| Crystal | Symmetry | System | Method | Result | experiment |
|---|---|---|---|---|---|
| Cu$_3$SiO$_3$ | #1 | - | DFT-r2SCAN | ρ 5.05 g/cm^3; formation energy ΔE$_{cp}$ relative to the most competing phases 82 meV per atom; cohesive energy per atom 4.99 eV atom⁻¹; density of states at the Fermi level 0.07 per eV per atom | - |
| WP4 | Pmc21 | no spin | r2SCAN+rVV10 | ρ 5.87 g/cm^3; cohesive energy per atom 4.67 eV atom⁻¹; density of states at the Fermi level 0.066 per eV per atom | - |
| BiScO2 | R-3 | - | r2SCAN+rVV10 | ρ 6.75 g/cm^3; formation energy ΔE$_{cp}$ relative to the most competing phases 106 meV per atom; cohesive energy per atom 5.73 eV atom⁻¹; density of states at the Fermi level 0.06 per eV per atom | - |
| tetragonal garnet CaGeO$_3$ | - | - | DFT-r2SCAN | ρ 4.41 g/cm^3; formation energy ΔE$_{cp}$ relative to the most competing phases -9 meV per atom; cohesive energy per atom 5.43 eV atom⁻¹ | density = 4.44 g/cm³ (garnet) |
| Y$_3$Fe$_4$B$_4$H$_2$ | #139 | - | DFT-r2SCAN | ρ 5.76 g/cm^3; formation energy ΔE$_{cp}$ relative to the most competing phases 31 meV per atom; cohesive energy per atom 5.10 eV atom⁻¹; density of states at the Fermi level 0.36 per eV per atom | - |
| CoTa$_2$S$_6$ | #166 | - | r2SCAN+rVV10 | ρ 6.11 g/cm^3; formation energy ΔE$_{cp}$ relative to the most competing phases 87 meV per atom; cohesive energy per atom 5.35 eV atom⁻¹; density of states at the Fermi level 0.57 per eV per atom | - |
| Rb$_2$GeF$_6$ | #9 | - | DFT-r2SCAN | ρ 3.49 g/cm^3; cohesive energy per atom 4.01 eV atom⁻¹ | - |
| LuFe$_2$CrO$_6$ | #146 | - | r2SCAN+U | ρ 6.65 g/cm^3; formation energy ΔE$_{cp}$ relative to the most competing phases 57 meV per atom | - |
| ordered Ta$_{0.5}$Nb$_{0.5}$O$_2$ | #109 | - | DFT-r2SCAN | ρ 7.92 g/cm^3; formation energy ΔE$_{cp}$ relative to the most competing phases 81 meV per atom; cohesive energy per atom 7.09 eV atom⁻¹ | - |
| NiInO$_3$ | #127 | - | r2SCAN+U | ρ 7.25 g/cm^3; formation energy ΔE$_{cp}$ relative to the most competing phases 273 meV per atom; density of states at the Fermi level 0.13 per eV per atom | - |
| SrNi$_4$Si | #62 | - | DFT-r2SCAN | ρ 6.46 g/cm^3; formation energy ΔE$_{cp}$ relative to the most competing phases 65 meV per atom; cohesive energy per atom 4.45 eV atom⁻¹; density of states at the Fermi level 0.71 per eV per atom | - |
| KInSe$_2$ | #140 | - | r2SCAN+rVV10 | ρ 4.65 g/cm^3; formation energy ΔE$_{cp}$ relative to the most competing phases -85 meV per atom; cohesive energy per atom 3.35 eV atom⁻¹ | - |
| Mo3Bi | I4/mmm | - | r2SCAN+rVV10 | ρ 10.31 g/cm^3; formation energy ΔE$_{cp}$ relative to the most competing phases 121 meV per atom; cohesive energy per atom 5.02 eV atom⁻¹; density of states at the Fermi level 0.25 per eV per atom | - |
| TiW2O7 | P21 | - | r2SCAN+U+rVV10 | ρ 7.73 g/cm^3; formation energy ΔE$_{cp}$ relative to the most competing phases 28 meV per atom | - |
| RhOSe | R-3m | - | r2SCAN+rVV10 | ρ 7.33 g/cm^3; formation energy ΔE$_{cp}$ relative to the most competing phases 270 meV per atom; cohesive energy per atom 4.28 eV atom⁻¹; density of states at the Fermi level 0.70 per eV per atom | - |
| ScSnSbS$_5$ | #12 | - | r2SCAN+rVV10 | ρ 3.94 g/cm^3; formation energy ΔE$_{cp}$ relative to the most competing phases 44 meV per atom; cohesive energy per atom 4.18 eV atom⁻¹ | - |